Calculated properties

1. gaseous SeCl(NEt2)⁺, doublet, cation of: chloro(diethylamido)selenium: ωB97X-D3(BJ) (remark: the ion is at best metastable) selenium–chlorine distance 2.100 Å, selenium–nitrogen distance 1.779 Å, Cl–Se–N interatomic angle 101 deg
2. diamond-cubic Ge (Fd$\bar{3}$m, No. 227), Pd$_\text{Ge}$ defect, minimum-energy configuration at every charge state: DFT-HSE06 (remark: the spin is unsure) lowest eigenvalue of the elastic dipole tensor in charge state 0 (positive for lattice expansion) -5.1 eV, intermediate principal elastic dipole component, charge 0 (sign convention: positive = expansive) -5.1 eV, P$_{1}$ in the 0 charge state (elastic dipole principal values ordered P$_{1}$ ≥ P$_{2}$ ≥ P$_{3}$, positive for dilatation of the crystal) 7.6 eV
3. (10$\bar{1}$0)-oriented AlN surface, otherwise free of adsorbates, reaction Al(CH3)2* → AlCH3* + CH3* (decomposition of an adsorbed fragment; the group's CH3 moves to a surface Al atom that is three or more bonds from its site, and its Al atom bonds to a surface N atom that is two bonds from its site) at two bonded surface atoms (Al-H and N-Al(CH3)2), lateral cell size 1.23 nm²: rev-vdW-DF2//r2SCAN+rVV10 (remark: not checked against measurements) reaction energy (E$_{products}$ − E$_{reactants}$) -0.32 eV, reaction energy (to the product, at the best site found) -0.58 eV
4. α-PbO2-type TiO2 with 1 In for Ti and 1 V for Ti in 16 formula units, lowest arrangement found, stress-free: HSE06 on r2SCAN+rVV10 geometries (remark: the same calculation in r2SCAN+rVV10 missed its lab check; these methods wrongly put other TiO2 phases below rutile; the α-PbO2-type cell's phonons weren't tested) relative energy (rutile = 0) -19.8 meV per formula unit
5. Sn_3 on clean RuO$_{2}$(110), lowest in energy among the heaped or upright isomers: DFT-PBEsol (remark: the slab's magnetism may be an artefact) shortest Sn-Sn internuclear distance in the cluster 2.81 Å, d$_{min}$ to surface O 2.03 Å, Bader net charge on the supported cluster (positive = electron-deficient) 1.59 e, Hirshfeld net spin population N↑ − N↓ of the cluster 0.0 μB, E$_{adh}$, frozen free-cluster reference (positive = bound) 4.00 eV
6. amorphous 4:1:1 indium-gallium-zinc oxide, In atom (with a share of the trapped electrons; neighbours O at 2.09, 2.18, 2.19 and 2.43 Å; nearest metal Zn at 2.64 Å; 1.78 Å from the defect) at an O vacancy with one H 3.6 Å away (charge -1; as H on metal; the missing O was bonded to 2 In, 1 Ga and 1 Zn; the metals nearest to the vacant site are Zn at 1.8 Å, In at 1.8 Å, Zn at 2.5 Å, In at 2.7 Å and In at 3.5 Å): DFT-r2SCAN (remark: not checked against measurements; a learned potential made the glass; it may ionize in a larger cell; metals trap two of the electrons, and in HSE06 such forms are almost never as stable as charge +1; without the cell's charged background, about 0.2 eV higher per unit of positive charge; with the core hole its sign may differ) initial-state In 1s core-level binding energy shift relative to the In average in the defect-free film 0.12 eV, initial-state ΔBE(In 1s) vs. the same atom without the defect -0.11 eV
7. a-SiO$_{2}$ with 4.1 F atoms/nm², etch step (*O)SiF3 + COF2(g) → *OCOF + SiF4(g) (COF2 breaking the last Si-O back bond; once the site has reacted with 2 HF), Si site with initial Si-F bond lengths of 1.56, 1.57 and 1.57 Å and Si-O of 1.60 Å, cleavage of the 1.60 Å bond, 1.45 nm² surface cell: RPBE//r2SCAN+rVV10 (remark: not checked against measurements; one patch of a glass that a learned potential made; one site of one small amorphous model; the surface is metastable, as it has a lower form) reactant adsorption energy (negative if bound) -0.06 eV, reaction energy ΔE$_{r}$ (free reactants → free products) 0.06 eV, ΔE$_{r}$ for the most favorable site identified (isolated reactants → isolated products) -0.47 eV, reaction energy before product desorption (relative to isolated reactants) 0.27 eV
8. fluorinated m-HfO$_{2}$(001) with a bridging-F coverage of 7.6 nm⁻², subsequently modified by exchanging O for 2 F at 5.7 nm⁻², recoil ejection of HfF from the surface, outward normal recoil direction for the entire HfF unit, held by 2 Hf-O and 5 Hf-F bonds to the surface, Hf 1.61 Å below the uppermost atom, 1.06 nm² slab at 0 K: DFT-r2SCAN average Hf-O bond length to the surface before the kick 2.38 Å, average Hf-F bond length to the surface before the kick 2.13 Å, intragroup Hf-F bond length before the kick 1.88 Å, total Bader charge of the group before recoil 2.14 e, pre-recoil Bader charge Q$_{B}$ of the Hf that receives the kick 2.79 e, average QTAIM charge of the F atoms directly bonded to it before the impulse -0.74 e
9. uncoated TiN(100) substrate, ordered monolayer of the alcohol C12H26O (R-OH → RO* + ½ H2, R = dodecyl), areal density 4.48 nm⁻², 2-molecule supercell: rev-vdW-DF2 (remark: not checked against measurements) grafting energy per molecule from the vapour onto the ungrafted surface (favourable when negative) -2.23 eV, area-normalized reaction energy with respect to the uncoated substrate and the vapor (negative values favorable) -10.0 eV/nm², work function of the bare surface 3.19 eV
10. clean Ir(111) surface, C atom (in C8H20N2Si; bonded to 2 H, N and C; one of 4 alike) of reacted SiH2(NEt2)2 (split into C8H20N2Si (on Ir) and 2 × H (on Ir)), coverage 0.63 × 10¹⁴ cm⁻²: r2SCAN ΔSCF on r2SCAN+rVV10 geometries (remark: its lab check passed, but had no case like this; other products may be lower; a charge-transfer final state, so the main line may lie higher) C 1s binding energy (referenced to the Fermi level, calibrated to one measured line) 285.82 eV
11. intermediate in the oxidative addition reaction Mo(CO)5 + GeH4 → MoH(GeH3)(CO)5 in the gas phase, singlet state, old and new bonds both present: ωB97X-D3(BJ) Ge–H distance (bond broken in the reaction) 1.65 Å, Mayer bond index of the Ge-H bond that the reaction cleaves 0.54, Mo–Ge distance (bond formed in the reaction) 2.82 Å, MBO(Mo–Ge) for the bond formed during the reaction 0.40, Mo–H distance (bond formed in the reaction) 1.85 Å, MBO(Mo–H) for the bond formed during the reaction 0.38
12. diffusion of the interstitial Cl in bulk WC-type TaN: DFT-r2SCAN (remark: not checked against measurements; the defect's lowest form includes an antisite, and might come apart; some host atoms leave their sites in the lowest form) barrier to migration 4.17 eV
13. amorphous 2:3:1 indium-gallium-zinc oxide, Ga atom (bonded to 5 O; 3.44 Å from the defect) at interstitial H (charge +1; as a hydroxyl; nearest metals Zn at 2.5 Å, In at 2.7 Å, Zn at 2.7 Å, In at 2.8 Å and Ga at 3.1 Å): DFT-r2SCAN (remark: not checked against measurements; a learned potential made the glass; includes a lasting rearrangement of the glass; without the cell's charged background, about 0.2 eV higher per unit of positive charge; with the core hole its sign may differ) initial-state Ga 1s core-level binding energy shift relative to the Ga average in the defect-free film 0.27 eV, initial-state ΔBE(Ga 1s) vs. the same atom without the defect 0.05 eV
14. a-Ga-Zn-O (cation ratio Ga:Zn = 1:1), O atom (bonded to 2 Ga and 1 Zn; 2.58 Å from the defect) at an O vacancy holding two H (charge 0; as two H on metals; the missing O was bonded to 2 Ga and 1 Zn; nearest metals Ga at 1.7 Å, Ga at 2.0 Å, Zn at 2.4 Å, Zn at 3.0 Å and Zn at 3.3 Å): DFT-r2SCAN (remark: not checked against measurements; a learned potential made the glass; with the core hole its sign may differ) initial-state O 1s core-level binding energy shift relative to the O average in the defect-free film -0.46 eV, initial-state ΔBE(O 1s) vs. the same atom without the defect -0.01 eV
15. a-Ga-Zn-O (cation ratio Ga:Zn = 5:1), Zn atom (bonded to 5 O and 1 H; to 6 O without the defect; 2.17 Å from the defect) at interstitial H (charge -1; as H on metal; nearest metals Ga at 1.5 Å, Zn at 2.2 Å, Ga at 2.7 Å, Ga at 3.0 Å and Ga at 3.3 Å): LAK on r2SCAN geometries (remark: such values missed their lab check; a learned potential made the glass; usually not the lowest form at this charge; includes a lasting rearrangement of the glass; the sign means little, as η is near 1) ⁶⁷Zn quadrupolar coupling constant C_Q -13.5 MHz
16. cubic PtAl$_{2}$ intermetallic (Fm$\bar{3}$m, No. 225), Br$_\text{i}$ defect, Br on the Pt site with the host atom pushed off it, p(Br$_{2}$) = 1 bar, assuming no compound formation: DFT-r2SCAN (remark: not checked against measurements; the lowest interstitial has a host atom off its site, which may take a high barrier to reach; in the undisturbed crystal it would dissolve less, bind to vacancies much more strongly and perhaps move faster) log10 of the bromine solubility (atoms per host atom) at 100 °C -19.0, log10 of the bromine solubility (atoms per host atom) at 400 °C -12.2, log10 of the bromine solubility (atoms per host atom) at 800 °C -8.9
17. rutile SnO$_{2}$ (P4$_{2}$/mnm, No. 136), Cr$_\text{Sn}$ defect, neutral charge state, spin magnetic moment 2 μ$_{B}$: DFT-r2SCAN Cr displacement from the ideal lattice site 0.00 Å
18. (0001) surface of titanium carrying 3.4 I per nm² on the terrace, etch step *TiI2 + *I → TiI3(g) (the Ti is an adatom, and takes I from the terrace), A = 1.19 nm² per surface cell: rev-vdW-DF2//r2SCAN+rVV10 (remark: not checked against measurements; its electronic state is in doubt; r2SCAN+rVV10's magnetism here may be an artefact; the saddle may be that of another motion) activation barrier 0.44 eV
19. N_Si associated with H near the interface between SiO$_{2}$ and Si(001), model 2, a-SiO$_{2}$ side of interface 1, d = 0.8 Å: TASK (remark: one site in one model; one charge is only metastable; includes a wider rearrangement of the stack; its rebonding leaves an atom further out short of a bond; its depth differs with its charge; the same calculation in HSE06 missed its lab check) E$_{t}$ − E$_{v}$ (+2/+1), Si -0.17 eV, E$_{t}$ − E$_{v}$ (+2/0), Si -0.97 eV, E$_{t}$ − E$_{v}$ (+1/0), Si -1.77 eV
20. Mo at the (11$\bar{2}$1)[1$\bar{1}$00] symmetric tilt grain boundary in hcp Ru, taking the place of ruthenium atoms, 2.39 solute atoms per square nanometre: r2SCAN + Landauer transport (remark: this method missed its lab check on pure metals' clean boundaries; may not be converged) added area-specific resistance vs. the undoped boundary 0.045 fΩ m², specific resistance (resistance × area) 0.441 fΩ m², average reflection probability R 40.9 %, area-normalized Landauer conductance 0.9272 ×10¹⁵ S/m²
21. cubic ordered AlSb$_{0.75}$As$_{0.25}$ (P$\bar{4}$3m, No. 215), Pb$_\text{Al}$ defect, ordered alloy: DFT-HSE06 nearest-neighbour distance d$_{NN}$ of Pb (neighbour: As), charge +1 2.73 Å, Pb displacement from the ideal lattice site, charge state +1 0.07 Å
22. gas-phase reaction Hf(CH3O)3Cp + B(OH)(OSiH3)2 → Hf(OB(OSiH3)2)(CH3O)2Cp + CH3OH, second reactant: a molecular model of boron's hydroxyl; surface modeled: silica: ωB97M-V//ωB97X-D3(BJ) (remark: not checked against measurements) ΔG$_{r}$ at 1 bar and 100 °C -4.7 kJ/mol, ΔG$_{r}$ at 1 bar and 200 °C -1.8 kJ/mol, ΔG$_{r}$ at 1 bar and 300 °C 1.2 kJ/mol, ΔG$_{r}$ at 1 bar and 400 °C 4.1 kJ/mol
23. lutetium-doped ZrO$_{2}$ in the polar Pca2_1 phase, Lu on 6.25% of cation sites with compensating V_O on 1.56% of O sites, (001) thin film, in-plane biaxial strain -2%, one Zr$_{30}$Lu$_{2}$O$_{63}$ quasirandom supercell, homogeneous ferroelectric switching with the path passing through the tetragonal polymorph: r2SCAN+rVV10 V‡ per cation site 33.20 Å3, calculated E$_{g}$ (at the transition state) 4.08 eV
24. Cl-covered GaN(0001) having three Cl atoms for each four uppermost Ga, reaction Ga* + Cl* + H2O(g) → Ga(OH)* + HCl(g) at a top Ga atom (originally bonded to 3 N and 2 Cl), A = 1.05 nm² per surface cell: r2SCAN+rVV10 (remark: not checked against measurements; the polar slab has an unscreened field) reaction energy of the ligand uptake step 0.12 eV